Calculated properties

| formula | system | functional | remark | +3/+1 transition level above the VBM of bixbyite In2O3 [eV] |
|---|---|---|---|---|
| vacant O site with hydrogen introduced, located close to where amorphous Al2O3 meets the (001) face of bixbyite In2O3 | 0.0 Å from interface 2 on the amorphous Al2O3 side | HSE06 hybrid DFT | one site in one model; the passivant doesn't stay bonded at the defect; includes a wider rearrangement of the stack; its depth differs with its charge; this method missed its lab check | 2.38 |